Simulation summary

MnTa on an amorphous SiO2 substrate by r2SCAN meta-GGA (remark: a learned potential made the glass) -> ideal work of separation with unrelaxed surfaces 2.045 J m-2
IrMoHf2 (P4/mmm), 193Ir nuclear gamma resonance (NGR) spectrum by r2SCAN meta-GGA -> Ir quadrupole splitting -3.61 mm/s, electric field gradient V_zz at Ir -23.4 ×10²¹ V/m², asymmetry parameter of the electric field gradient at Ir 0.00
CoRuRh2 (Pmmm) by r2SCAN + spin-orbit coupling -> orbital moment μ_L of Rh for spins parallel to the a axis -0.002 Bohr magnetons, Rh orbital moment for magnetization along the b axis 0.010 Bohr magnetons
Zn3CuPt (C2/c) by r2SCAN meta-GGA -> electric field gradient V_zz at Pt 2.49 ×10²¹ V/m², asymmetry parameter of the electric field gradient at Pt 0.08
V2RuKO8 (C2/m) by r2SCAN meta-GGA -> spacing between the uppermost valence band and the next one of like spin 0.02 eV
AuCoLa2 (R-3m), 197Au nuclear gamma resonance (NGR) spectrum by r2SCAN meta-GGA -> Au quadrupole splitting -0.03 mm/s
AuFeI4 (I-4) by r2SCAN+U+rVV10 -> electric field gradient V_zz at Au -0.126 ×10²¹ V/m², asymmetry parameter of the electric field gradient at Au 0.00, Au quadrupolar coupling constant C_Q (absolute value) 1.67 MHz, highest pure quadrupole resonance frequency of gold 0.835 MHz
cubic GaAs(100) on a cubic CuBr(100) substrate, lattice match 2 by HSE06 hybrid DFT (remark: not checked against measurements) -> barrier height for holes going from the film to the substrate -0.22 eV; vs observed: the interface of GaAs with CuBr: valence band offset = 0.85 eV (in size, photoemission)